{"compound": "Ag3 Au3 In1 Pd3 Sn5", "space_group": "R3", "method": "DFT-r2SCAN", "density of states within about 0.4 eV of the Fermi level [states/eV per atom]": 0.278}
{"compound": "Al2 Pt8 Si1", "space_group": "P-1", "system": "Cu-for-Pt substitution (CuPt) (10-fold site), 1/24 substitution", "method": "DFT-r2SCAN", "density of states within about 0.4 eV of the Fermi level [states/eV per atom]": 0.383}
{"compound": "Pt1 Rh5", "space_group": "P-62m", "method": "DFT-HSE06", "density of states within about 0.4 eV of the Fermi level [states/eV per atom]": 1.383}
{"compound": "Ca2Ir2GaSi", "space_group": "P4mm", "system": "neutral Ir-on-Ca antisite (8-fold site), 24-atom cell", "method": "OFR2", "density of states within about 0.4 eV of the Fermi level [states/eV per atom]": 0.377}
{"compound": "TiTa3Mo4", "space_group": "P4/mmm", "system": "neutral Ta vacancy (site 2 of 3), 32-atom cell", "method": "r2SCAN+SOC", "density of states within about 0.4 eV of the Fermi level [states/eV per atom]": 0.938}
{"compound": "Ag4 Mg8 Y1", "space_group": "C2/m", "system": "Cd-for-Mg substitution (CdMg) (12-fold site), 1/16 substitution", "method": "DFT-PBEsol", "density of states within about 0.4 eV of the Fermi level [states/eV per atom]": 0.483}
{"compound": "ordered Ba0.5Sr0.5Zn", "space_group": "R3m", "system": "neutral missing Zn atom (VZn) (site 1 of 2), 28 atoms per supercell", "method": "r2SCAN+SOC", "density of states within about 0.4 eV of the Fermi level [states/eV per atom]": 0.950}
{"compound": "Ba1 Co1 O6 Sr1 W1", "space_group": "F-43m", "system": "neutral native O interstitial (O(i)), 40 atoms per supercell", "method": "DFT-r2SCAN", "remark": "not the ground state", "density of states within about 0.4 eV of the Fermi level [states/eV per atom]": 0.037, "spin polarisation near the Fermi level [%]": -99.67, "net spin moment of the cell [μB]": 12, "largest spin moment on one atom [μB]": 2.663}
{"compound": "SrIr2Ge2", "space_group": "I4/mmm", "method": "r2SCAN+SOC", "density of states within about 0.4 eV of the Fermi level [states/eV per atom]": 0.265}
{"compound": "Ag3 Ba1 Te3", "space_group": "R-3", "system": "I-for-Te substitution (ITe), 1/12 substitution", "method": "r2SCAN+SOC", "density of states within about 0.4 eV of the Fermi level [states/eV per atom]": 0.448}
{"compound": "B20 NiSi", "space_group": "P213", "method": "SCAN", "density of states within about 0.4 eV of the Fermi level [states/eV per atom]": 0.322}
{"compound": "As1 Mn1 Pd1 Pt4", "space_group": "P4/mmm", "system": "Re-for-Mn substitution (ReMn), 1/4 substitution", "method": "DFT-r2SCAN", "density of states within about 0.4 eV of the Fermi level [states/eV per atom]": 0.377, "spin polarisation near the Fermi level [%]": 29.33, "net spin moment of the cell [μB]": 16.55, "largest spin moment on one atom [μB]": 4.356}
{"compound": "Al6 Cu1 Ru3", "space_group": "Amm2", "system": "neutral Al-on-Ru antisite (AlRu) (next to 9 Al, 4 Cu and 1 Ru), 30 atoms per supercell", "method": "DFT-r2SCAN", "density of states within about 0.4 eV of the Fermi level [states/eV per atom]": 0.249}
{"compound": "N1 Nb1 Ta1", "space_group": "Cm", "system": "S-for-N substitution (SN) (site 2 of 2), dopant: S, 16.7%", "method": "optB88-vdW", "density of states within about 0.4 eV of the Fermi level [states/eV per atom]": 0.500}
{"compound": "Sn3Ge6Si", "space_group": "Cm", "system": "Sb substituting for Ge (site 2 of 6), 1 in 18", "method": "TPSS", "density of states within about 0.4 eV of the Fermi level [states/eV per atom]": 0.180}
{"compound": "Au1 Ga1 Zr6", "space_group": "Pm-3", "method": "DFT-PBEsol", "density of states within about 0.4 eV of the Fermi level [states/eV per atom]": 0.884}